Calculated properties

Q: What does HSE06 give for YGa4BN6 (P3m1) (remark: doubtful)?
A: The m_h* (harmonic average over directions) is 1.071 m₀.

Q: What does HSE06 give for rhombohedral tin mercury sulfide (SnHgS2) (R-3m) (remark: doubtful: it relaxed to a cell whose proportions differ from the given one's by over 8%)?
A: The average electron effective mass is 0.37 m₀.

Task: estimate the BEEF-vdW result for rhombohedral magnesium cadmium mercury telluride (MgCd2Hg2Te5) (R3m).
Answer: formation energy from the elements -0.37 eV/atom

Q: What does LDA give for orthorhombic intermetallic ReRh2 (Immm)?
A: The electronic density of states near the Fermi level (within about 0.2 eV) is 0.912 states/eV per atom and the avg. Fermi velocity v_F is 4.465 10⁵ m/s.

Task: estimate the HSE06+D3 result for rhombohedral LaClBrI (R3m).
Answer: ρ 4.462 g/cm³, average nearest-neighbour interatomic distance 3.076 angstrom, cell length a 4.810 angstrom, lattice parameter c 21.24 angstrom and avg. NN distance at the Cl site (3 neighbors) 2.778 angstrom

Task: estimate the PBEsol result for tetragonal molybdenum iron scandium nitride (MoFe2ScN) (P4/mmm) (remark: not the ground state).
Answer: magnetic moment 0.75 μB per atom

Task: estimate the EAM (force field) result for L12 NiPt3.
Answer: mean atomic volume 13.9 Å³ per atom

Task: estimate the r2SCAN result for Zr4Ti4Si3Ge (I4mm).
Answer: mean atomic volume 17.7 Å³ per atom

Task: estimate the PBEsol result for tetragonal MgZn4Te4Se (I-4).
Answer: formation energy from the elements -0.52 eV/atom

Task: estimate the r2SCAN result for monoclinic silicon dioxide (SiO2) (C2).
Answer: average distance from Si to its 4 nearest neighbors 1.611 angstrom

Q: What does HISS+SOC give for tetragonal lithium copper vanadium selenide (LiCu2VSe4) (P-42m) (remark: doubtful)?
A: The m_h* (harmonic average over directions) is 0.622 m₀.

Task: estimate the r2SCAN+rVV10 result for hexagonal intermetallic TaRuCo (P6_3/mmc).
Answer: calculated band gap E_g 0.00 eV

Q: What does PET-MAD-S 1.6 (machine-learned potential) give for Ag2ZnSnS4 (Pc) (-0.75% biaxial strain in the (001) plane) (remark: without LO-TO splitting)?
A: The highest phonon wavenumber at q = 0 (without LO–TO splitting) is 338 1/cm.

Task: estimate the PET-MAD-S 1.6 (machine-learned potential) result for cubic intermetallic CaRhCu4 (F-43m) (remark: without LO-TO splitting).
Answer: highest phonon wavenumber at q = 0 (without LO–TO splitting) 316 1/cm

Task: estimate the PET-OMat-S (machine-learned potential) result for Au5In (C2/m).
Answer: mean atomic volume 18.6 Å³ per atom

Q: What does LDA give for B2 nickel monoaluminide (Pm-3m) (remark: without LO-TO splitting)?
A: The highest phonon wavenumber at q = 0 (without LO–TO splitting) is 309 1/cm.